{"compound": "a Ga vacancy near the interface of Al2O3 on In0.5Ga0.5As(110)", "system": "1.0 Å into the In0.5Ga0.5As from interface 1, the upper (110) face of In0.5Ga0.5As against Al2O3, at a site bonded to 3 As + 1 O", "method": "TASK", "remark": "one site in one model; one charge is only metastable; the defect moves or rebonds away from this site; includes a wider rearrangement of the stack; not converged with the cell's size; the same calculation in HSE06 missed its lab check", "transition level above valence band of In0.5Ga0.5As (+3/+2) [eV]": -0.65, "transition level above valence band of In0.5Ga0.5As (+3/+1) [eV]": -0.56, "transition level above valence band of In0.5Ga0.5As (+2/+1) [eV]": -0.46}